crystal & case & functional & a$_{iso}$(¹⁴N) [MHz] & axial part b of the ¹⁴N hyperfine interaction (A∥ = a$_{iso}$ + 2b) [MHz] & ¹⁴N NQCC [MHz] & nuclear quadrupole coupling asymmetry η & Voronoi spin population of the atom [electrons] & N$_{s}$↑ − N$_{s}$↓ in the atom's PAW sphere [electrons] \\
\hline
AlN & complex formed by a Zn atom occupying an Al lattice site and a missing N atom, charge +1, spin 1/2, about Cs symmetry, nucleus: N with 4 Al at 1.84 to 1.92 Å, 1.84 Å from the atom with the most spin, mean of 2 alike & HSE06 & 5.09 & 1.27 & 0.38 & 0.48 & 0.025 & 0.002 \\